Calculated properties

crystal; system; theory; remark; result
the reaction NH3* → NH2* + H* on Ir(111) precovered with 1.9 hfac per nm²; 1.61 nm² cell, hfac: hexafluoroacetylacetonate; rev-vdW-DF2; -; "length of the breaking N-H bond in the transition state 1.67 Å; imaginary frequency of the transition state (magnitude, rigid slab) 888 cm-1; net charge on the adsorbate at the saddle point (Bader partitioning) -0.01 e; ZPE(TS) − ZPE(reactant state) -0.25 eV"
reaction Hf(N(CH3)2)3(NH3)(Cp)* → Hf(HN(CH3)2)(N(CH3)2)2(NH2)(Cp)* on Hf/N-terminated HfN(100); -; rev-vdW-DF2; a much lower path may exist; "length of the breaking N-H bond in the transition state 1.20 Å; dTS(N-H), forming bond 1.45 Å; imaginary frequency of the transition state (magnitude, rigid slab) 941 cm-1; net charge on the adsorbate at the saddle point (Bader partitioning) -0.33 e; ZPE(TS) − ZPE(reactant state) -0.14 eV"
CHCNH2* → CHCNH* + H* on Co/Si-terminated CoSi2(110); -; rev-vdW-DF2; -; "length of the breaking N-H bond in the transition state 1.54 Å; imaginary frequency of the transition state (magnitude, rigid slab) 1119 cm-1; net charge on the adsorbate at the saddle point (Bader partitioning) -1.98 e; ZPE(TS) − ZPE(reactant state) -0.18 eV"
NH3* → NH2* + H*, Ru(10-15), 2.4 Me-amd nm⁻² precoverage; 1.69 nm² cell, Me-amd: N,N'-dimethylacetamidinate; rev-vdW-DF2; -; "length of the breaking N-H bond in the transition state 1.57 Å; imaginary frequency of the transition state (magnitude, rigid slab) 1090 cm-1; net charge on the adsorbate at the saddle point (Bader partitioning) -0.30 e; ZPE(TS) − ZPE(reactant state) -0.25 eV"
N2H4* dissociation to NH2NH* + H* on CO/Mo(321) with 9.0 CO species/nm²; periodic surface cell of 1.11 square nanometres; rev-vdW-DF2; "the layer has a lower arrangement that the search missed; counts from the reactant's rearranged layer; the search may have missed a lower arrangement of the layer"; "length of the breaking N-H bond in the transition state 1.48 Å; imaginary frequency of the transition state (magnitude, rigid slab) 1285 cm-1; net charge on the adsorbate at the saddle point (Bader partitioning) -0.12 e; ZPE(TS) − ZPE(reactant state) -0.21 eV"